Relaxed structures from a DFT study of these cases:
- the reaction Sc(CF3COO)* + F* + CF3COOH(g) → Sc(CF3COO)2* + HF(g) at a top Sc atom (originally bonded to 5 F) on ScF3(100) at its fivefold site
- the reaction Sc(CF3COO)2* + F* → Sc vacancy + ScF(CF3COO)2(g) at a top Sc atom (originally bonded to 5 F) on ScF3(100) at its fivefold site
- the reaction Sc* + 3 F* → Sc vacancy + ScF3(g) at a top Sc atom (originally bonded to 5 F) on ScF3(100) at its fivefold site
- the reaction Sc* + 3 F* + 2 CF3COOH(g) → Sc vacancy + ScF(CF3COO)2(g) + 2 HF(g) at a top Sc atom (originally bonded to 5 F) on ScF3(100) at its fivefold site
- the etch reaction ScF3(s) + 2 CF3COOH(g) → ScF(CF3COO)2(g) + 2 HF(g) of bulk ScF3 (Pm-3m)
- a top Sc atom (originally bonded to 5 F) carrying 1 CF3COO (the surface has 1 F fewer) on ScF3(100) at its fivefold site
- a top Sc atom (originally bonded to 5 F) carrying 2 CF3COO (the surface has 2 F fewer) on ScF3(100) at its fivefold site

They can include metastable forms and reference structures, such as a clean host or a free molecule. Learned potentials proposed many of the starting structures, and made any amorphous part.

A slab (4 C, 94 F, 4 O and 30 Sc atoms), relaxed in r2SCAN+rVV10 with the first 35 atoms held:
132
Lattice="12.7155 0 0 0 12.7155 0 0 0 32.5" pbc="T T F"
F 8.837 1.39 6.002
F 1.21 3.934 6.002
F 6.298 6.477 6
F 11.379 9.02 6.001
F 3.749 11.561 6.002
Sc 8.912 1.263 7.825
Sc 1.282 3.806 7.824
Sc 6.368 6.349 7.822
Sc 11.455 8.892 7.823
Sc 3.825 11.435 7.824
F 10.866 0.598 7.906
F 0.639 1.844 7.917
F 3.237 3.141 7.907
F 5.725 4.387 7.915
F 8.323 5.684 7.906
F 10.812 6.931 7.918
F 0.694 8.227 7.903
F 3.183 9.474 7.919
F 5.78 10.771 7.904
F 8.268 12.017 7.918
F 4.487 0.663 8.087
F 6.963 1.904 8.101
F 9.573 3.205 8.089
F 12.049 4.447 8.099
F 1.943 5.748 8.091
F 4.419 6.989 8.096
F 7.029 8.292 8.088
F 9.506 9.533 8.1
F 12.117 10.835 8.087
F 1.877 12.076 8.102
Sc 0.005 0.001 8.293
Sc 5.091 2.544 8.293
Sc 10.177 5.087 8.293
Sc 2.548 7.63 8.292
Sc 7.634 10.173 8.293
F 9.013 1.254 10.024
F 1.351 3.709 9.97
F 6.451 6.316 9.987
F 11.522 8.885 9.965
F 3.932 11.344 9.976
F 12.609 0.108 10.211
F 4.948 2.531 10.197
F 10.039 5.1 10.206
F 2.487 7.756 10.206
F 7.538 10.235 10.215
Sc 1.295 3.817 11.921
F 5.772 4.405 11.866
F 10.867 6.988 11.928
Sc 11.455 8.904 11.917
Sc 3.829 11.451 11.926
F 1.904 12.05 11.911
Sc 8.92 1.265 12.009
F 6.997 1.885 12.021
F 12.074 4.409 11.977
F 1.887 5.746 12.015
Sc 6.367 6.336 11.962
F 8.322 12.053 12.007
F 4.444 0.647 12.101
F 4.45 6.99 12.057
F 6.977 8.279 12.07
F 9.524 9.492 12.073
F 12.044 10.825 12.116
F 0.697 1.904 12.176
F 3.196 3.225 12.21
F 9.531 3.206 12.248
Sc 10.197 5.107 12.232
F 8.303 5.78 12.248
F 0.649 8.319 12.165
F 3.222 9.542 12.174
Sc 0.027 0.004 12.269
F 10.849 0.685 12.271
Sc 5.111 2.556 12.253
Sc 2.553 7.641 12.264
Sc 7.638 10.181 12.272
F 5.731 10.831 12.263
F 1.192 3.939 13.992
F 6.142 5.89 13.952
F 11.359 8.8 14.007
F 3.658 11.558 13.995
F 8.73 1.126 14.05
F 5.17 2.613 14.214
F 10.503 5.492 14.162
F 2.505 7.588 14.218
F 0.262 12.593 14.213
F 7.815 10.47 14.255
F 6.959 8.119 14.758
F 9.664 3.344 15.432
F 10.856 0.659 15.81
Sc 6.38 6.45 15.837
Sc 1.318 3.844 15.901
Sc 11.427 8.894 15.92
Sc 3.832 11.494 15.898
Sc 9.036 1.503 15.989
F 8.32 5.814 16.016
F 5.656 10.596 16.005
F 3.176 3.194 16.091
Sc 10.217 5.145 16.135
F 4.51 7.114 16.078
Sc 7.439 9.578 16.058
F 4.653 0.567 16.16
F 0.661 1.988 16.179
F 7.156 2.189 16.181
F 0.572 8.28 16.151
F 9.465 9.335 16.155
F 3.125 9.65 16.157
F 12.008 10.755 16.214
Sc 0.009 0.022 16.322
Sc 5.171 2.632 16.348
F 12.161 4.496 16.264
F 1.94 5.691 16.258
Sc 2.56 7.67 16.349
F 5.751 4.616 16.366
F 2.017 12.153 16.367
F 10.863 7.049 16.498
O 8.305 12.467 16.884
F 6.937 7.947 17.153
O 9.729 2.151 17.882
O 7.61 10.619 17.888
C 7.825 11.847 17.86
O 9.997 4.372 18.031
F 12.47 0.107 18.135
F 4.995 2.484 18.165
F 2.552 7.712 18.18
C 10.026 3.196 18.481
F 7.454 1.206 18.995
C 7.414 12.603 19.15
F 6.163 12.255 19.473
C 10.54 3.06 19.934
F 11.868 3.27 19.926
F 8.227 12.256 20.15
F 10.302 1.855 20.431
F 9.975 3.976 20.722

A slab (4 C, 94 F, 4 O and 30 Sc atoms), relaxed in r2SCAN+rVV10 with the first 35 atoms held:
132
Lattice="12.7155 0 0 0 12.7155 0 0 0 32.5" pbc="T T F"
F 8.837 1.39 6.002
F 1.21 3.934 6.002
F 6.298 6.477 6
F 11.379 9.02 6.001
F 3.749 11.561 6.002
Sc 8.912 1.263 7.825
Sc 1.282 3.806 7.824
Sc 6.368 6.349 7.822
Sc 11.455 8.892 7.823
Sc 3.825 11.435 7.824
F 10.866 0.598 7.906
F 0.639 1.844 7.917
F 3.237 3.141 7.907
F 5.725 4.387 7.915
F 8.323 5.684 7.906
F 10.812 6.931 7.918
F 0.694 8.227 7.903
F 3.183 9.474 7.919
F 5.78 10.771 7.904
F 8.268 12.017 7.918
F 4.487 0.663 8.087
F 6.963 1.904 8.101
F 9.573 3.205 8.089
F 12.049 4.447 8.099
F 1.943 5.748 8.091
F 4.419 6.989 8.096
F 7.029 8.292 8.088
F 9.506 9.533 8.1
F 12.117 10.835 8.087
F 1.877 12.076 8.102
Sc 0.005 0.001 8.293
Sc 5.091 2.544 8.293
Sc 10.177 5.087 8.293
Sc 2.548 7.63 8.292
Sc 7.634 10.173 8.293
F 8.958 1.192 10.041
F 1.304 3.723 9.975
F 6.406 6.211 9.975
F 11.551 8.838 9.971
F 3.916 11.313 9.976
F 12.639 0.098 10.208
F 5.058 2.696 10.205
F 10.085 5.155 10.203
F 2.47 7.758 10.212
F 7.522 10.343 10.195
Sc 1.281 3.809 11.932
Sc 6.36 6.353 11.926
F 6.958 8.276 11.887
Sc 11.449 8.896 11.924
Sc 3.823 11.443 11.928
F 1.902 12.037 11.938
F 4.435 0.647 11.988
F 1.866 5.744 12.027
F 4.436 6.955 12.03
F 10.858 6.981 12.013
F 9.522 9.502 11.953
Sc 8.912 1.259 12.053
F 6.976 1.886 12.072
F 3.191 3.223 12.106
F 9.524 3.207 12.127
F 12.068 4.416 12.067
F 12.056 10.807 12.103
F 10.844 0.655 12.209
F 0.686 1.899 12.177
Sc 10.176 5.093 12.235
F 8.271 5.759 12.185
F 0.641 8.305 12.243
F 3.221 9.528 12.201
Sc 7.629 10.156 12.219
F 8.296 12.037 12.208
Sc 5.092 2.543 12.266
F 5.76 4.457 12.252
Sc 2.545 7.629 12.276
F 5.726 10.825 12.258
Sc 0.018 12.71 12.272
F 1.292 3.887 14.01
F 6.376 6.593 14.011
F 11.255 8.844 14.011
F 3.694 11.601 13.997
F 8.865 1.297 14.051
F 4.947 2.479 14.21
F 10.277 5.377 14.191
F 2.619 7.523 14.234
F 7.677 9.789 14.165
F 0.205 12.594 14.215
F 9.531 3.23 15.619
F 8.286 12.019 15.605
F 10.774 0.49 15.907
Sc 1.281 3.798 15.93
Sc 6.359 6.428 15.924
Sc 11.415 8.841 15.925
Sc 3.8 11.477 15.911
F 7.046 2.055 15.97
F 5.684 10.765 16.016
Sc 8.907 1.266 16.109
F 5.704 4.571 16.087
F 0.563 8.186 16.068
F 3.174 9.593 16.131
F 0.59 1.952 16.167
F 3.124 3.153 16.24
F 12.118 4.478 16.165
Sc 10.14 5.025 16.189
Sc 7.659 10.223 16.157
F 12.096 10.67 16.218
F 4.522 0.572 16.28
Sc 5.13 2.567 16.334
F 1.924 5.652 16.286
F 8.231 5.77 16.253
F 4.518 7.044 16.295
F 9.561 9.494 16.334
F 1.968 12.087 16.329
Sc 12.679 12.684 16.337
F 10.78 6.998 16.429
Sc 2.535 7.632 16.367
F 7.012 8.264 16.429
O 7.903 0.484 17.924
O 9.919 2.034 17.917
O 7.601 10.974 18.05
O 10.109 4.27 18.08
F 12.545 0.038 18.162
F 5.228 2.64 18.162
F 2.437 7.75 18.19
C 10.329 3.072 18.437
C 7.436 12.175 18.423
F 5.207 12.178 19.133
F 12.557 3.094 19.152
C 11.299 2.932 19.635
C 6.466 12.338 19.617
F 6.551 0.811 20.183
F 11.219 1.75 20.217
F 11.089 3.882 20.547
F 6.668 11.398 20.541

A slab (4 C, 94 F, 4 O and 30 Sc atoms), relaxed in r2SCAN+rVV10 with the first 35 atoms held:
132
Lattice="12.7155 0 0 0 12.7155 0 0 0 32.5" pbc="T T F"
F 8.837 1.39 6.002
F 1.21 3.934 6.002
F 6.298 6.477 6
F 11.379 9.02 6.001
F 3.749 11.561 6.002
Sc 8.912 1.263 7.825
Sc 1.282 3.806 7.824
Sc 6.368 6.349 7.822
Sc 11.455 8.892 7.823
Sc 3.825 11.435 7.824
F 10.866 0.598 7.906
F 0.639 1.844 7.917
F 3.237 3.141 7.907
F 5.725 4.387 7.915
F 8.323 5.684 7.906
F 10.812 6.931 7.918
F 0.694 8.227 7.903
F 3.183 9.474 7.919
F 5.78 10.771 7.904
F 8.268 12.017 7.918
F 4.487 0.663 8.087
F 6.963 1.904 8.101
F 9.573 3.205 8.089
F 12.049 4.447 8.099
F 1.943 5.748 8.091
F 4.419 6.989 8.096
F 7.029 8.292 8.088
F 9.506 9.533 8.1
F 12.117 10.835 8.087
F 1.877 12.076 8.102
Sc 0.005 0.001 8.293
Sc 5.091 2.544 8.293
Sc 10.177 5.087 8.293
Sc 2.548 7.63 8.292
Sc 7.634 10.173 8.293
F 8.973 1.127 10.022
F 1.331 3.688 9.98
F 6.439 6.186 9.961
F 11.516 8.783 9.973
F 3.913 11.315 9.972
F 12.619 0.263 10.189
F 5.01 2.684 10.208
F 10.092 5.201 10.209
F 2.462 7.76 10.206
F 7.562 10.364 10.204
F 12.141 10.827 11.778
F 9.587 3.175 11.938
Sc 1.283 3.795 11.93
Sc 6.373 6.355 11.906
F 7.016 8.257 11.857
Sc 11.461 8.909 11.943
Sc 3.821 11.438 11.922
F 1.921 12.11 11.874
F 4.48 0.63 12.023
Sc 8.916 1.263 12.002
F 6.996 1.913 11.993
F 12.099 4.478 12.038
F 1.944 5.699 12.021
F 4.461 7 11.956
F 9.537 9.541 12.017
F 10.798 6.995 12.104
F 0.624 1.907 12.227
F 3.176 3.151 12.197
F 5.723 4.462 12.219
F 8.267 5.708 12.249
F 0.632 8.216 12.224
F 3.166 9.544 12.206
F 5.706 10.794 12.219
Sc 0.014 12.692 12.202
F 10.815 0.583 12.284
Sc 5.105 2.538 12.265
Sc 10.182 5.074 12.258
Sc 2.554 7.615 12.26
Sc 7.629 10.152 12.254
F 8.26 12.072 12.305
F 11.535 9.428 13.919
F 8.818 1.557 14.032
F 1.22 3.886 14.016
F 6.297 6.57 13.974
F 3.642 11.606 14
F 5.126 2.463 14.226
F 10.191 4.727 14.236
F 2.68 7.471 14.208
F 7.514 9.773 14.168
F 0.317 12.482 14.164
F 10.892 7.13 14.745
F 10.884 0.631 15.476
F 8.221 11.967 15.615
Sc 11.426 8.813 15.805
Sc 1.288 3.794 15.921
Sc 6.392 6.371 15.876
Sc 3.763 11.455 15.91
Sc 8.933 1.069 15.966
Sc 10.413 5.666 16.045
F 8.382 5.932 15.963
F 0.621 8.206 15.967
F 3.152 3.156 16.118
F 5.929 4.457 16.128
F 9.543 9.443 16.07
F 3.157 9.574 16.091
F 5.62 10.791 16.108
F 7.034 1.729 16.223
F 0.605 1.919 16.244
F 12.152 4.591 16.203
F 4.516 6.898 16.244
Sc 12.653 12.657 16.151
F 4.398 0.582 16.29
Sc 5.152 2.512 16.35
F 1.936 5.621 16.292
Sc 2.552 7.605 16.331
Sc 7.609 10.13 16.266
F 12.068 10.716 16.258
F 6.93 8.184 16.445
F 1.895 12.072 16.43
O 9.49 2.925 16.828
F 10.968 7.286 17.128
O 9.565 0.216 17.794
C 9.495 3.63 17.87
O 9.909 4.802 17.928
O 11.794 0.078 18.023
F 7.743 10.486 18.058
F 5.074 2.704 18.17
F 2.492 7.742 18.156
C 10.603 12.639 18.408
F 7.978 2.177 18.985
C 8.984 3.019 19.199
F 10.641 10.639 19.618
F 10.001 2.342 19.774
C 10.437 11.958 19.788
F 8.586 3.962 20.039
F 9.228 12.145 20.292
F 11.345 12.414 20.654

A slab (4 C, 94 F, 4 O and 30 Sc atoms), relaxed in r2SCAN+rVV10 with the first 35 atoms held:
132
Lattice="12.7155 0 0 0 12.7155 0 0 0 32.5" pbc="T T F"
F 8.837 1.39 6.002
F 1.21 3.934 6.002
F 6.298 6.477 6
F 11.379 9.02 6.001
F 3.749 11.561 6.002
Sc 8.912 1.263 7.825
Sc 1.282 3.806 7.824
Sc 6.368 6.349 7.822
Sc 11.455 8.892 7.823
Sc 3.825 11.435 7.824
F 10.866 0.598 7.906
F 0.639 1.844 7.917
F 3.237 3.141 7.907
F 5.725 4.387 7.915
F 8.323 5.684 7.906
F 10.812 6.931 7.918
F 0.694 8.227 7.903
F 3.183 9.474 7.919
F 5.78 10.771 7.904
F 8.268 12.017 7.918
F 4.487 0.663 8.087
F 6.963 1.904 8.101
F 9.573 3.205 8.089
F 12.049 4.447 8.099
F 1.943 5.748 8.091
F 4.419 6.989 8.096
F 7.029 8.292 8.088
F 9.506 9.533 8.1
F 12.117 10.835 8.087
F 1.877 12.076 8.102
Sc 0.005 0.001 8.293
Sc 5.091 2.544 8.293
Sc 10.177 5.087 8.293
Sc 2.548 7.63 8.292
Sc 7.634 10.173 8.293
F 8.967 1.182 10.041
F 1.334 3.69 9.97
F 6.409 6.201 9.973
F 11.48 8.845 9.997
F 3.873 11.316 9.964
F 12.641 0.131 10.208
F 5.025 2.703 10.207
F 10.064 5.169 10.203
F 2.522 7.782 10.206
F 7.626 10.319 10.198
Sc 1.284 3.816 11.922
Sc 6.368 6.348 11.923
F 7.004 8.258 11.865
Sc 3.814 11.445 11.915
F 1.905 12.062 11.949
F 4.435 0.649 11.984
Sc 8.905 1.255 12.047
F 6.979 1.899 12.027
F 12.075 4.436 11.986
F 1.91 5.738 11.955
Sc 11.452 8.897 11.967
F 9.543 3.191 12.13
F 4.455 6.985 12.051
F 10.82 6.99 12.059
F 0.649 8.281 12.143
F 5.719 10.82 12.094
F 12.059 10.815 12.065
F 10.83 0.643 12.239
F 0.665 1.917 12.221
F 3.181 3.199 12.185
F 5.737 4.461 12.248
Sc 10.183 5.086 12.236
F 8.268 5.721 12.215
F 3.202 9.541 12.236
F 9.526 9.511 12.158
Sc 7.615 10.154 12.219
F 8.281 12.037 12.218
Sc 0.012 0 12.267
Sc 5.094 2.54 12.27
Sc 2.548 7.629 12.267
F 1.228 4.036 13.988
F 6.378 6.596 13.999
F 3.819 11.595 13.995
F 8.799 1.283 14.055
F 11.482 8.829 14.053
F 5.063 2.448 14.223
F 10.366 5.279 14.2
F 2.521 7.492 14.225
F 7.307 9.87 14.156
F 0.24 12.525 14.195
F 9.512 3.197 15.635
F 8.106 12.052 15.658
F 10.896 0.787 15.759
F 9.451 9.47 15.822
Sc 1.296 3.828 15.895
Sc 6.354 6.396 15.905
Sc 3.772 11.47 15.912
F 0.747 1.939 15.953
Sc 11.373 8.878 15.995
F 3.191 9.568 16.023
Sc 8.955 1.203 16.091
F 5.8 4.51 16.084
Sc 7.554 10.194 16.136
F 7.025 1.832 16.173
F 3.169 3.25 16.17
Sc 10.155 4.986 16.199
F 8.256 5.785 16.158
F 4.481 6.963 16.207
F 0.55 8.287 16.215
F 11.956 10.783 16.249
Sc 12.693 0.027 16.291
F 4.403 0.597 16.297
F 12.113 4.394 16.322
F 1.853 5.691 16.332
F 1.93 11.998 16.33
Sc 5.137 2.541 16.353
F 10.784 6.977 16.401
Sc 2.514 7.645 16.36
F 6.942 8.243 16.447
F 5.622 10.795 16.354
O 9.694 12.321 17.767
O 9.036 2.165 18.019
O 8.25 10.607 18.007
F 12.701 0.388 18.089
O 9.772 4.294 18.097
F 5.169 2.7 18.181
F 2.591 7.809 18.183
F 10.768 9.277 18.222
C 9.349 11.222 18.182
C 9.254 3.246 18.578
C 10.369 10.389 19.014
F 11.464 11.028 19.326
C 8.85 3.375 20.068
F 9.82 9.862 20.091
F 7.966 4.375 20.205
F 8.305 2.26 20.534
F 9.929 3.667 20.806

A slab (4 C, 94 F, 4 O and 30 Sc atoms), relaxed in r2SCAN+rVV10 with the first 35 atoms held:
132
Lattice="12.7155 0 0 0 12.7155 0 0 0 32.5" pbc="T T F"
F 8.837 1.39 6.002
F 1.21 3.934 6.002
F 6.298 6.477 6
F 11.379 9.02 6.001
F 3.749 11.561 6.002
Sc 8.912 1.263 7.825
Sc 1.282 3.806 7.824
Sc 6.368 6.349 7.822
Sc 11.455 8.892 7.823
Sc 3.825 11.435 7.824
F 10.866 0.598 7.906
F 0.639 1.844 7.917
F 3.237 3.141 7.907
F 5.725 4.387 7.915
F 8.323 5.684 7.906
F 10.812 6.931 7.918
F 0.694 8.227 7.903
F 3.183 9.474 7.919
F 5.78 10.771 7.904
F 8.268 12.017 7.918
F 4.487 0.663 8.087
F 6.963 1.904 8.101
F 9.573 3.205 8.089
F 12.049 4.447 8.099
F 1.943 5.748 8.091
F 4.419 6.989 8.096
F 7.029 8.292 8.088
F 9.506 9.533 8.1
F 12.117 10.835 8.087
F 1.877 12.076 8.102
Sc 0.005 0.001 8.293
Sc 5.091 2.544 8.293
Sc 10.177 5.087 8.293
Sc 2.548 7.63 8.292
Sc 7.634 10.173 8.293
F 8.998 1.144 10.025
F 1.348 3.703 9.985
F 6.431 6.201 9.971
F 11.533 8.778 9.966
F 3.956 11.33 9.964
F 12.574 0.179 10.197
F 5.041 2.678 10.211
F 10.01 5.253 10.196
F 2.457 7.746 10.207
F 7.541 10.342 10.205
F 12.062 4.473 11.783
F 1.923 12.096 11.803
F 6.996 1.918 11.945
Sc 6.382 6.35 11.919
F 7.025 8.259 11.915
Sc 11.459 8.888 11.915
Sc 3.827 11.443 11.909
Sc 8.914 1.261 12.008
F 9.581 3.169 12.027
Sc 1.261 3.816 11.957
F 4.471 7.01 11.975
F 9.547 9.545 11.972
F 12.111 10.803 11.968
F 4.475 0.637 12.057
F 3.177 3.143 12.123
F 1.957 5.715 12.072
F 3.18 9.553 12.149
F 0.651 1.895 12.224
Sc 10.198 5.073 12.244
F 8.265 5.695 12.238
F 10.813 7.002 12.179
F 0.641 8.249 12.223
Sc 0.03 12.702 12.211
F 10.829 0.599 12.311
Sc 5.104 2.545 12.261
F 5.708 4.467 12.256
Sc 2.567 7.627 12.263
Sc 7.638 10.157 12.257
F 5.715 10.798 12.256
F 8.274 12.067 12.253
F 0.786 4.03 13.943
F 8.744 1.459 14.046
F 6.32 6.577 13.987
F 11.367 9.051 13.982
F 3.617 11.583 13.986
F 0.461 12.385 14.128
F 5.379 2.353 14.241
F 10.327 5.016 14.201
F 2.704 7.629 14.214
F 7.663 9.892 14.199
F 3.09 3.399 14.758
F 11.013 0.559 15.404
Sc 1.376 3.835 15.827
F 8.362 12.035 15.794
F 0.784 1.874 15.949
Sc 6.408 6.372 15.887
Sc 11.477 8.892 15.888
Sc 3.829 11.496 15.888
Sc 9.164 1.156 15.979
Sc 4.503 2.773 16.045
F 5.559 4.53 15.992
F 4.254 0.743 16.139
F 8.221 5.587 16.077
F 2.003 5.71 16.105
F 10.877 7.018 16.103
F 0.646 8.298 16.066
F 3.258 9.624 16.145
F 5.709 10.929 16.074
Sc 0.098 12.701 16.096
F 9.809 3.05 16.168
F 12.136 10.765 16.232
Sc 10.275 5.03 16.333
F 4.578 7.032 16.318
Sc 2.602 7.65 16.345
F 7.069 8.192 16.335
F 9.639 9.522 16.307
Sc 7.676 10.19 16.308
F 12.253 4.429 16.384
F 1.985 12.037 16.492
O 7.401 1.835 16.884
F 2.859 3.228 17.14
O 9.834 0.459 17.872
C 6.77 2.292 17.865
O 5.557 2.579 17.861
O 12.06 0.222 17.993
F 10.062 5.198 18.144
F 7.62 10.485 18.116
F 2.46 7.728 18.168
C 10.888 0.155 18.45
F 8.807 2.691 19.042
C 7.497 2.528 19.213
F 7.012 3.618 19.808
F 10.984 10.961 19.801
C 10.778 12.289 19.88
F 7.286 1.475 20.008
F 9.585 12.503 20.413
F 11.712 0.094 20.676

A molecule (4 C, 7 F, 4 O and 1 Sc atoms), relaxed in r2SCAN+rVV10:
16
pbc="F F F"
Sc 1.074 0.366 0.561
F 2.609 0.893 1.369
O -0.557 0.11 1.925
C -0.401 -1.134 1.803
C -1.334 -2.104 2.557
F -0.618 -3.039 3.182
F -2.082 -1.464 3.447
F -2.139 -2.705 1.67
O 0.49 -1.626 1.055
O 0.19 1.881 -0.673
C 0.609 1.241 -1.674
C 0.299 1.753 -3.096
F -0.635 0.962 -3.642
F -0.157 2.999 -3.074
F 1.394 1.703 -3.855
O 1.259 0.165 -1.556
